{"compound": "BeAl2Si2O8", "space_group": "I41/acd", "method": "DFT (r2SCAN)", "magnetization M [μ_B/atom]": 0.0}
{"compound": "BaLa9Al2N8", "space_group": "P4/nmm", "method": "DFT (r2SCAN)", "mean atomic volume [Å^3/atom]": 21}
{"compound": "Y4N2Te3", "space_group": "Pnma, No. 62", "method": "hybrid DFT (HSE06)", "calculated lowest direct bandgap [eV]": 1.96, "calculated band gap in the presence of spin-orbit coupling [eV]": 1.80}
{"compound": "tetragonal yttrium oxyfluoride", "measured": "YOF (phase not stated): density 5.18 g/cm³", "method": "DFT (r2SCAN)", "crystallographic density D_x [g/cm³]": 5.14, "energy above the convex hull of competing phases [meV/atom]": 17, "cohesion energy [eV per atom]": 6.81}
{"compound": "lanthanum hafnium nitride La3Hf4N8", "space_group": "R-3m, No. 166", "method": "DFT (r2SCAN)", "crystallographic density D_x [g/cm³]": 9.30, "energy above the convex hull of competing phases [meV/atom]": 99, "cohesion energy [eV per atom]": 6.75, "density of states at the Fermi energy [per eV per atom]": 0.13}
{"compound": "calcium tin oxide (CaSnO3)", "space_group": "Pnma, No. 62", "method": "r²SCAN+rVV10", "electron effective mass m* [mₑ]": 0.42}
{"compound": "thorium ditelluride (ThTe2)", "space_group": "Pnma, No. 62", "method": "hybrid DFT (HSE06)", "calculated VBM–CBM gap [eV]": 0.5}
{"compound": "lanthanum bismuth oxide La3BiO", "space_group": "Pm-3m, No. 221", "system": "(221) slab", "method": "r²SCAN+rVV10", "specific surface energy [J/m^2]": 1.0}
{"compound": "tungsten oxide W4O11", "space_group": "P2/m, No. 10", "method": "DFT (r2SCAN)", "magnetization M [μ_B/atom]": 0.0}
{"compound": "K3Mg2F7", "space_group": "I4/mmm", "method": "hybrid DFT (HSE06)", "calculated VBM–CBM gap [eV]": 9.1}
{"compound": "lanthanum molybdenum antimonide La6MoSb2", "space_group": "P-62m, No. 189", "method": "DFT (r2SCAN)", "bulk elastic modulus [GPa]": 45}
{"compound": "magnesium cobalt rhodium phosphide Mg4Co2Rh5P6", "space_group": "I4/mmm, No. 139", "system": "(111) slab", "method": "RPBE", "E_ad of O using RPBE [eV]": -0.07, "*CO adsorption energy ΔE from RPBE [eV]": -1.29, "relative adsorption energy E_ad(O) − E_ad(CO) at the RPBE level [eV]": 1.23}
{"compound": "zinc aluminum tin arsenide ZnAl2SnAs4", "space_group": "I-42m, No. 121", "system": "(110) slab", "method": "r²SCAN+rVV10", "specific surface energy [J/m^2]": 0.9}
{"compound": "Mn2C", "space_group": "I4/m", "method": "DFT (r2SCAN)", "crystallographic density D_x [g/cm³]": 5.72, "energy above the convex hull of competing phases [meV/atom]": 197, "cohesion energy [eV per atom]": 4.57, "density of states at the Fermi energy [per eV per atom]": 0.44}
{"compound": "sodium gallium hydride NaGaH3", "space_group": "P2_1/c, No. 14", "method": "DFT (r2SCAN)", "calculated VBM–CBM gap [eV]": 3.6}
{"compound": "Zn2SeS", "space_group": "Pna21", "method": "DFT (r2SCAN)", "crystallographic density D_x [g/cm³]": 4.75, "energy above the convex hull of competing phases [meV/atom]": 8, "cohesion energy [eV per atom]": 3.01}
{"compound": "strontium calcium vanadium oxide Sr2Ca3V3O13", "space_group": "P1, No. 1", "method": "derived from HSE06, and from the study of self-trapping (r²SCAN+rVV10, with the carrier's self-interaction removed)", "calculated band gap E_g less the depth of the STH state [eV]": 1.50}
{"compound": "Sc6SeO12", "space_group": "R-3, No. 148", "method": "DFT (r2SCAN)", "crystallographic density D_x [g/cm³]": 4.32, "energy above the convex hull of competing phases [meV/atom]": 2, "cohesion energy [eV per atom]": 6.40}
{"compound": "chromium niobium sulfide Cr4Nb9S16", "space_group": "C2, No. 5", "method": "DFT (r2SCAN)", "mean atomic volume [Å^3/atom]": 17}
{"compound": "PtTi15O32", "space_group": "P1", "method": "DFT (r2SCAN)", "bulk elastic modulus [GPa]": 214}
{"compound": "CsY14Ge12Te2", "space_group": "Immm, No. 71", "method": "DFT (r2SCAN)", "E_f [eV per atom]": -1.0}
{"compound": "RbSiF5", "space_group": "P21", "method": "r²SCAN+rVV10", "magnetization M [μ_B/atom]": 0.0}
{"compound": "intermetallic ThAu2InAl", "space_group": "P4/nmm, No. 129", "method": "DFT (r2SCAN)", "G-modulus [GPa]": 38, "Young's modulus [GPa]": 103}
{"compound": "GeSi14C15", "space_group": "Cm, No. 8", "method": "r²SCAN+rVV10", "Young's modulus [GPa]": 462}